First-principles data

When the gas-phase dissociative electron attachment e⁻ + PdCp(OH) → PdCp + OH⁻ is calculated with CCSD(T)//ωB97X-D3(BJ) (remark: not checked against measurements; a ground state's spin is unsure; a structure keeps a stray imaginary mode), the thermochemical threshold E_th(0 K) is 1.01 eV.
When the gas-phase dissociative electron attachment e⁻ + BMe2(NC4H8) → BMe(NC4H8) + CH3⁻ (ligand: pyrrolidino) is calculated with r2SCAN-D4//ωB97X-D3(BJ) (remark: not checked against measurements), the thermochemical threshold E_th(0 K) is 4.17 eV.
We ran r2SCAN-D4//ωB97X-D3(BJ) on the gas-phase dissociative electron attachment e⁻ + Mg(EtCp)(NH2) → Mg(NH2)⁻ + EtCp (remark: not checked against measurements) and found that its thermochemical threshold E_th(0 K) is 2.39 eV.
We ran CCSD(T)//ωB97X-D3(BJ) on the gas-phase dissociative ionization e⁻ + WF5(NH2) → WF4(NH2) + F⁺ + 2 e⁻ (remark: not checked against measurements) and found that its thermochemical threshold E_th(0 K) is 21.70 eV.
When the gas-phase dissociative ionization e⁻ + Ti(NMe2)(OH)3 → Ti(OH)3 + NMe2⁺ (rearranged) + 2 e⁻ is calculated with PBE0-D3(BJ)//ωB97X-D3(BJ) (remark: not checked against measurements), the thermochemical threshold E_th(0 K) is 8.81 eV.
We ran PBE0-D3(BJ)//ωB97X-D3(BJ) on the gas-phase dissociative ionization e⁻ + Pt(CO)3(CNMe) → Pt(CO)2(CNMe)⁺ + CO + 2 e⁻ (CNMe: methyl isocyanide) (remark: not checked against measurements) and found that its thermochemical threshold E_th(0 K) is 8.20 eV.
We ran PBE0-D3(BJ)//ωB97X-D3(BJ) on the gas-phase dissociative ionization e⁻ + Hf(NMe2)3(SMe) → Hf(NMe2)3⁺ + SMe + 2 e⁻ (remark: not checked against measurements) and found that its thermochemical threshold E_th(0 K) is 9.26 eV.
We ran B2GP-PLYP-D3(BJ)//ωB97X-D3(BJ) on the gas-phase dissociative ionization e⁻ + ScCl2(NEt2) → ScCl2⁺ + NEt2 + 2 e⁻ (remark: not checked against measurements) and found that its thermochemical threshold E_th(0 K) is 11.16 eV.
When the gas-phase dissociative ionization e⁻ + GaH(NMe2)2 → GaH(NMe2) + NMe2⁺ (rearranged) + 2 e⁻ is calculated with PBE0-D3(BJ)//ωB97X-D3(BJ) (remark: not checked against measurements), the thermochemical threshold E_th(0 K) is 8.93 eV.
We ran CCSD(T)//ωB97X-D3(BJ) on the gas-phase DEA pathway from B(CF3)2 to the fragment anion CF3⁻ and its neutral counterpart B(CF3) (remark: not checked against measurements) and found that its thermochemical threshold E_th(0 K) is 1.35 eV.
We ran CCSD(T)//ωB97X-D3(BJ) on the gas-phase dissociative ionization e⁻ + MgH(NEt2) → Mg(NEt2) + H⁺ + 2 e⁻ (remark: not checked against measurements) and found that its thermochemical threshold E_th(0 K) is 16.63 eV.
We ran CCSD(T)//ωB97X-D3(BJ) on the gas-phase dissociative electron attachment e⁻ + WCp2H2 → WCpH2⁻ + Cp (remark: not checked against measurements; some of this molecule's thresholds have a large triples correction) and found that its thermochemical threshold E_th(0 K) is 4.73 eV.
We ran r2SCAN-D4//ωB97X-D3(BJ) on the gas-phase ion-pair formation e⁻ + GeH3(hmds) → GeH2(hmds)⁺ + H⁻ + e⁻ (hmds: bis(trimethylsilyl)amido) (remark: not checked against measurements) and found that its thermochemical threshold E_th(0 K) is 8.95 eV.
When the gas-phase dissociative ionization e⁻ + PdH(hfac) → Pd(hfac)⁺ + H + 2 e⁻ (hfac: hexafluoroacetylacetonato) is calculated with PBE0-D3(BJ)//ωB97X-D3(BJ) (remark: not checked against measurements), the thermochemical threshold E_th(0 K) is 10.73 eV.
When the gas-phase dissociative ionization e⁻ + AsMe2(tBu) → AsMe(tBu)⁺ + CH3 + 2 e⁻ is calculated with B2GP-PLYP-D3(BJ)//ωB97X-D3(BJ) (remark: not checked against measurements), the thermochemical threshold E_th(0 K) is 10.02 eV.
We ran PBE0-D3(BJ)//ωB97X-D3(BJ) on the gas-phase dissociative ionization e⁻ + YH(tBu)2 → YH(tBu)⁺ + tBu + 2 e⁻ (remark: not checked against measurements) and found that its thermochemical threshold E_th(0 K) is 7.73 eV.